Simulation summary

Ca2HgC3N6 (space group C2/m, No. 12) | DFT (r2SCAN) | density: 3.845 g/cm³ | mean distance to the nearest neighbour: 1.536 Å | lattice constant a: 6.362 Å | lattice constant b: 10.96 Å | lattice constant c: 5.378 Å | β of the conventional cell: 112.6 °
ordered TaMo0.5W0.5SiC3 (space group Cm, No. 8) | DFT (r2SCAN) | density of states within about 0.4 eV of the Fermi level: 0.386 states/eV per atom